Calculations on ordered Sn$_{0.25}$Si$_{0.25}$Ge$_{0.5}$ (space group Fmm2) (+4.5% equibiaxial strain in (010)) with r2SCAN yield a DOS within ~0.2 eV of E$_{F}$ of 0.076 states/eV per atom, a strain energy of 34.30 meV/atom and a ⟨σ$_{∥}$⟩ (tension positive) of 4.424 GPa.

Calculations on ScPtPdZn (space group I$\bar{4}$m2) with LDA yield a DOS within ~0.2 eV of E$_{F}$ of 0.367 states/eV per atom and an avg. Fermi velocity v$_{F}$ of 5.846 10⁵ m/s.

With HISS, we obtain for ScMnPb (space group P6$_{3}$/mmc) a DOS within ~0.2 eV of E$_{F}$ of 0.455 states/eV per atom, a spin polarisation of the electronic states near the Fermi level of -32.68 % and a maximum site-projected spin moment of 4.612 Bohr magnetons.

With r2SCAN, we obtain for ErSeF (space group P4/nmm) (lattice fixed to that of ErSF) a DOS within ~0.2 eV of E$_{F}$ of 1.714 states/eV per atom, a spin polarisation of the electronic states near the Fermi level of -89.33 % and a maximum site-projected spin moment of 2.802 Bohr magnetons.

Calculations on V$_{3}$CN$_{2}$ (space group Amm2) (lattice fixed to that of Ta$_{3}$CN$_{2}$) with r2SCAN yield a DOS within ~0.2 eV of E$_{F}$ of 0.317 states/eV per atom, a directionally averaged bare plasma frequency of 2.661 eV and a directionally averaged resistivity–mean free path product of 22.62 10⁻¹⁶ Ω m².

With HSE06, we obtain for TiVRuC (space group P$\bar{3}$m1) a DOS within ~0.2 eV of E$_{F}$ of 0.522 states/eV per atom.

Calculations on B19 MoIr ([001] axis strained uniaxially by -2%) with HSE06 yield a DOS within ~0.2 eV of E$_{F}$ of 0.500 states/eV per atom, an avg. Fermi velocity v$_{F}$ of 6.966 10⁵ m/s and a σ$_{uniaxial}$ (tensile > 0) of -11.56 GPa.

Calculations on BaCuGa (space group P$\bar{6}$m2) (lattice fixed to that of BaPdGa) with r2SCAN yield a DOS within ~0.2 eV of E$_{F}$ of 1.025 states/eV per atom, an avg. Fermi velocity v$_{F}$ of 3.438 10⁵ m/s, an ω$_{p}$ ∥ c of 3.838 eV, a directionally averaged resistivity–mean free path product of 13.79 10⁻¹⁶ Ω m², a product of resistivity and electron mean free path in the ab plane of 15.88 10⁻¹⁶ Ω m² and a ρ$_{0λ}$ along c of 10.91 10⁻¹⁶ Ω m².

Calculations on NbTiC$_{2}$ (space group P4/mmm) (lattice fixed to that of ZrTiC$_{2}$) with PBEsol yield a DOS within ~0.2 eV of E$_{F}$ of 0.348 states/eV per atom, an avg. Fermi velocity v$_{F}$ of 5.944 10⁵ m/s, a directionally averaged bare plasma frequency of 5.604 eV, a Drude ħω_p (ab-plane component) of 5.540 eV, an ω$_{p}$ ∥ c of 5.729 eV and a directionally averaged resistivity–mean free path product of 10.10 10⁻¹⁶ Ω m².

Calculations on HfTiCN (space group Pmn2$_{1}$) with r2SCAN yield a DOS within ~0.2 eV of E$_{F}$ of 0.271 states/eV per atom.

With MS-PBEl, we obtain for CuAl$_{7}$ (space group Fmmm) a DOS within ~0.2 eV of E$_{F}$ of 0.337 states/eV per atom.

With LDA, we obtain for Ag$_{2}$HgPbSTe$_{3}$ (space group Cm) a DOS within ~0.2 eV of E$_{F}$ of 0.298 states/eV per atom, an arithmetic mean of the Voigt and Reuss shear moduli of 12.09 GPa, a Hill Young's modulus E$_{H}$ of 33.58 GPa, a VRH Poisson's ratio of 0.389, a longitudinal wave velocity of the polycrystalline aggregate of 3.057 km s⁻¹ and a transverse sound velocity v$_{t}$ of the polycrystalline aggregate of 1.306 km s⁻¹.